Compound & Space group & System & Theory & Remark & Result \\
\hline
orthorhombic MgVO$_3$ & Cmcm & - & AM05 & - & largest atomic spin magnetic moment 0.978 μB \\
Cu2CoI4 & I-42m & - & PBEsol+SOC & - & largest atomic spin magnetic moment 2.059 μB; max. abs. orbital moment on a single atom 0.171 μB \\
tetragonal CaMo$_2$O$_4$ & I4$_1$/amd & +2.4% strain applied along the [100] axis & AM05 & - & largest atomic spin magnetic moment 1.560 μB \\
PbMnBr2I2 & C2/m & - & r²SCAN+D3(BJ) & - & largest atomic spin magnetic moment 4.601 μB \\
SmNi2P2 & Fmmm & +1% biaxial strain in the (001) plane & MS0 & doubtful: the run may have ended in a false, metastable or unconverged electronic or spin state & largest atomic spin magnetic moment 2.903 μB \\
AgCuV2O4 & P-6m2 & - & HSE & doubtful: it relaxed to a cell whose proportions differ from the given one's by over 8% & largest atomic spin magnetic moment 1.676 μB \\
cubic LaFeF$_6$ & Fm$\bar{3}$m & -1.6% equibiaxial strain in (110) & CAM-B3LYP & - & largest atomic spin magnetic moment 4.271 μB; strain-induced change in total energy 4.012 meV/atom; ⟨σ$_∥$⟩ (tension positive) -2.110 GPa \\
orthorhombic ErWO$_4$ & Cmmm & - & GGA-PBEsol & - & largest atomic spin magnetic moment 2.651 μB \\